1. LaCu2Ag (R-3m): r²SCAN cell volume per atom 20 Å^3/atom
2. LaPtTl (P-62m): r²SCAN real relative permittivity (n² − k²) at 633 nm -6.3, imaginary permittivity ε″ at 633 nm 19